DFT results

Within r²SCAN+rVV10, K3SbS4 in Cmc21 is found to have a high-frequency edge of the phonon DOS of 388 cm-1, a highest zone-center longitudinal optical phonon frequency of 388 cm-1, a mean phonon frequency of 166 cm-1, a ΘD from the first moment of the phonon DOS of 318 K, a largest phonon DOS gap of 125 cm-1 and a zero-point energy (ZPE) of 30.8 meV/atom. Within r2SCAN, RbNdW2O8 in C2/c is found to have a high-frequency edge of the phonon DOS of 947 cm-1, a highest zone-center longitudinal optical phonon frequency of 942 cm-1, a mean phonon frequency of 360 cm-1, a ΘD from the first moment of the phonon DOS of 690 K, a largest phonon DOS gap of 72 cm-1 and a zero-point energy (ZPE) of 66.9 meV/atom. Ba3MgSi2 in Ibam was studied in r2SCAN (remark: may be too low, without LO-TO splitting), where its high-frequency edge of the phonon DOS equals 261 cm-1. Within r2SCAN, Cr2S3 in P21/m is found to have a high-frequency edge of the phonon DOS of 390 cm-1, a highest zone-center longitudinal optical phonon frequency of 388 cm-1, a mean phonon frequency of 253 cm-1, a ΘD from the first moment of the phonon DOS of 486 K, a largest phonon DOS gap of 0 cm-1 and a zero-point energy (ZPE) of 47.1 meV/atom. Sb₂SiTe₄ in R3̄m was studied in r²SCAN+rVV10 (remark: has imaginary modes; may be too low, without LO-TO splitting), where its high-frequency edge of the phonon DOS equals 238 cm-1. Within r²SCAN+U+rVV10, MnHfBr₆ in P3̄1c is found to have a high-frequency edge of the phonon DOS of 239 cm-1, a mean phonon frequency of 117 cm-1, a ΘD from the first moment of the phonon DOS of 224 K, a largest phonon DOS gap of 23 cm-1, a zero-point energy (ZPE) of 21.8 meV/atom and a specific heat at constant volume at 298 K of 0.271 J g⁻¹ K⁻¹. Within r2SCAN, Sr3Cu2Zn2As4 in P-3m1 (remark: may be too low, without LO-TO splitting) is found to have a high-frequency edge of the phonon DOS of 220 cm-1. Within r2SCAN, Co₃MnTe₄ in P4̄3m (remark: may be too low, without LO-TO splitting) is found to have a high-frequency edge of the phonon DOS of 230 cm-1.